Simulation summary

At the rev-vdW-DF2//r2SCAN+rVV10 level, the reaction BH3(g) + Cl* → BH2* + HCl(g) (exchange with a surface group; the two bonds swap partners) at a surface Si atom on Cl-covered Si(001)-2×1 (2.36 nm² cell) (remark: not checked against measurements) shows an E_ads before reaction (negative = bound) of -0.22 eV, an E(separated products) − E(separated reactants) of 0.65 eV, a relative energy of the adsorbed product state before desorption (separated reactants = 0) of 0.22 eV and an energy required to desorb the gaseous product of 0.43 eV.
At the RPBE//r2SCAN+rVV10 level, the etch step (*O)Si(OH)3 + HCOOH(g) → *OH + Si(OCHO)(OH)3(g) (HCOOH breaking the last Si-O back bond; once the site has reacted with 2 H2O) on noncrystalline SiO2 surface with 4.1 OH per 100 Å² (Si site with initial Si-O bond lengths of 1.61, 1.61, 1.63 and 1.65 Å, cleavage of the 1.63 Å bond, 1.45 nm² surface cell) (remark: not checked against measurements; one patch of a glass that a learned potential made; one site of one small amorphous model; the surface is metastable, as it has a lower form) shows an E_ads of the reactant (negative if bound) of -0.18 eV, an E(separated products) − E(separated reactants) of 0.12 eV, a relative energy of the adsorbed product state (separated reactants = 0) of -0.03 eV and an E_des of the gaseous product of 0.14 eV.
According to RPBE//r2SCAN+rVV10, the reaction SiH4(g) + H* → SiH3* + H2(g) (exchange with a surface group; the molecule's Si atom gives one of its own H atoms to the leaving group, and takes the surface's) at a surface Si atom on H-covered Si(001)-(2×1) whose reaction site has one Ge atom directly underneath (surface supercell of 2.36 nm²) (remark: not checked against measurements) has a reactant adsorption energy (negative if bound) of 0.18 eV, an energy of reaction between isolated reactants and isolated products of 0.01 eV, an energy change from separated reactants to products still adsorbed on the surface of 0.06 eV and a ΔE_des of the gaseous product of -0.05 eV.